First-principles data

Calculations on cubic PdP2 (palladium diphosphide) (Pa-3) with r2SCAN meta-GGA yield a Poisson's ratio (Hill average) of 0.232, a longitudinal speed of sound in a polycrystal of 6.947 km/s, a transverse speed of sound in a polycrystal of 4.102 km/s and an elastic Debye temperature of 539.8 K. Calculations on Al6MoO12 (R-3) with HSE06 hybrid DFT yield a volume of 9.0 Å³ per atom. Calculations on orthorhombic Ti5Ru6 intermetallic (Immm) (+1% biaxial strain in the (100) plane) with WC yield a density of states within about 0.4 eV of the Fermi level of 0.717 states/eV per atom. Calculations on tetragonal Ga4PAsSb2 (I-42m) with PET-OMat-S (machine-learned potential) yield a volume of 26.0 Å³ per atom. Calculations on monoclinic Sn2CdO2I2 (C2/m) with r2SCAN+rVV10 yield a mean electron effective mass of 0.36 electron masses. Calculations on rhombohedral V4Mo intermetallic (R-3m) with PET-OMat-S (machine-learned potential) yield an elastic constant C44 of 45.09 GPa, a Poisson's ratio (Hill average) of 0.432, a longitudinal speed of sound in a polycrystal of 5.517 km/s, a transverse speed of sound in a polycrystal of 1.909 km/s and an elastic Debye temperature of 268.8 K. With HISS, we obtain for InNiGaF6 (P312) a bulk modulus of 40 GPa. Calculations on tetragonal Na2PbSiSe4 (I-42m) with HSE06 hybrid DFT yield a formation energy of -0.79 eV per atom.